When Ru6NbAl (P4/mmm) is calculated with DFT-PBEsol, the electronic density of states near the Fermi level (within about 0.2 eV) is 1.282 states/eV per atom. We ran DFT-r2SCAN on Zn3GaPAs2 (P-6m2) and found that its atomic volume is 19.9 Å^3/atom. When a freestanding sheet of GeS (germanium monosulfide) (uniaxial strain εxx = +0.75%, x ∥ shortest lattice vector) is calculated with PBE+D3, the valence band maximum below the vacuum level is 5.11 eV. When In3ScY2N6 (C2) (under uniaxial strain of +2.4% in the [001] direction, other dimensions fixed) is calculated with DFT-PBEsol, the elastic strain energy is 6.927 meV per atom and the longitudinal stress in uniaxial tension (+) or compression (−) is 7.200 GPa. When Ga4N3P (P-43m) is calculated with DFT-r2SCAN, the formation energy from the elements is -0.39 eV atom⁻¹. When GePN3 (Amm2) is calculated with PBE+D3(BJ) (remark: without LO-TO splitting), the highest phonon wavenumber at q = 0 (without LO–TO splitting) is 1088 cm^-1. We ran DFT-r2SCAN on BaAg2O2 (I41/amd) (remark: without LO-TO splitting) and found that its highest phonon wavenumber at q = 0 (without LO–TO splitting) is 518 cm^-1. When Ga5In3Te3Se5 (P3m1) ((11-20) plane strained biaxially by -0.8%) is calculated with PBE+D3(BJ), the atomic volume is 27.9 Å^3/atom.